DFT results

## Ta3Co2Cu3 (P-62m)
MACE-MPA-0 (machine-learned potential) results
atomic volume: 14.3 Å³/atom

## WMo3P6Sb2 (Cm)
r2SCAN results
mean density of states in a window of roughly ±0.4 eV centred on EF: 0.193 states/eV per atom